MoWO₆ (P4mm) (uniaxial strain ∥ [110]: -3.6%) was studied in PET-OMat-S (machine-learned potential), where its energy relative to the unstrained cell equals 27.51 meV/atom and its uniaxial stress, positive in tension equals -16.72 GPa.
Within WC, a two-dimensional crystal of GeTe (strained +1% along both in-plane axes) is found to have an energy relative to the unstrained cell of 1.747 meV/atom and a mean in-plane stress, positive in tension of 0.633 N/m.
Within PET-OMat-S (machine-learned potential), ErS (F-43m) ((001)-plane biaxial strain: -0.75%) is found to have an energy relative to the unstrained cell of 0.652 meV/atom and a mean in-plane stress, positive in tension of -0.549 GPa.
Within DFT-PBE, RbCaBr₂I (Pmma) (uniaxially strained by +2.4% along [001], zero transverse strain) is found to have an energy relative to the unstrained cell of 1.868 meV/atom and a uniaxial stress, positive in tension of 0.637 GPa.
Within PET-OMat-S (machine-learned potential), In2CS (R3m) (+2% biaxial strain in the (0001) plane) is found to have an energy relative to the unstrained cell of 7.863 meV/atom and a mean in-plane stress, positive in tension of 2.808 GPa.
LaNbO₄ (I4₁/a) ((001)-plane biaxial strain: +0.5%) was studied in DFT-PBE, where its energy relative to the unstrained cell equals 0.494 meV/atom and its mean in-plane stress, positive in tension equals 1.091 GPa.
HgZnTe₂ (P-4m2) (+3% equibiaxial strain in (110), other strain components zero) was studied in DFT-PBE, where its energy relative to the unstrained cell equals 13.84 meV/atom and its mean in-plane stress, positive in tension equals 2.161 GPa.
In₃ScO₆ (R3) ((0001)-plane biaxial strain: -2%) was studied in DFT-PBE (remark: doubtful), where its energy relative to the unstrained cell equals 10.25 meV/atom.
Co₂Ge (Pnma) ((010)-plane biaxial strain: +1%) was studied in PET-OMat-S (machine-learned potential), where its energy relative to the unstrained cell equals 1.988 meV/atom and its mean in-plane stress, positive in tension equals 2.723 GPa.
Within DFT-r2SCAN, SnGeSi2O8 (P1) (+3% biaxial strain in the (001) plane) is found to have an energy relative to the unstrained cell of 7.983 meV/atom and a mean in-plane stress, positive in tension of 3.002 GPa.
Within DFT-PBEsol, thenardite (Na₂SO₄) (+4.5% equibiaxial strain in (001), other strain components zero) is found to have an energy relative to the unstrained cell of 12.06 meV/atom and a mean in-plane stress, positive in tension of 3.116 GPa.
chalcopyrite CuInSe2 (I-42d) (+1.5% biaxial strain in the (001) plane) was studied in SevenNet-0 (machine-learned potential), where its energy relative to the unstrained cell equals 1.494 meV/atom and its mean in-plane stress, positive in tension equals 0.614 GPa.